DFT results

AgCuMgSiTe4 (space group I-4) | GGA-PBEsol | theoretical direct band gap: 0.607 eV
MgCdBe4Te6 (space group P3m1) | HSEsol | theoretical direct band gap: 2.504 eV
rock-salt MgSe (space group Fm-3m) | PBE0 | theoretical direct band gap: 4.187 eV; vs measured: MgSe (zinc blende, F-43m): band gap = 4.05 eV (300 K)
rock-salt PbSe (space group Fm-3m), +2.4% biaxial strain in the (110) plane, other dimensions held | HSE | theoretical direct band gap: 0.938 eV | energy relative to the unstrained structure: 11.87 meV/atom | average in-plane stress (tensile positive): 2.553 GPa; vs measured: unstrained PbSe (rocksalt, Fm-3m): smallest direct gap = 0.29 eV (300 K, direct)